Calculated properties

Calculations on tetrakis(dimethylamido)hafnium adsorbed on a full inhibitor layer of octylphosphonic acid (bound by OctPO3H2 + OH* → PC8H17O3* + H* + H2O; 5.0 per nm²) on amorphous HfO2 with 6.7 OH/nm² (simulation cell cross-section 1.19 nm²) with HSE06-D3(BJ)//r2SCAN+rVV10 (remark: not checked against measurements; one patch of a glass that a learned potential made; the reference layer relaxed to a lower form) yield an adsorption energy of the intact molecule, negative when bound of -0.60 eV.

Calculations on (cyclopentadienyl)tris(dimethylamido)zirconium adsorbed on a full inhibitor layer of aniline (bound by aniline → C6H6N* + ½ H2; 2.7 per nm²), less one molecule per cell, on bare W(110) slab (simulation cell cross-section 1.48 nm²) with optB88-vdW//r2SCAN+rVV10 (remark: not checked against measurements) yield an adsorption energy of the intact molecule, negative when bound of -1.43 eV.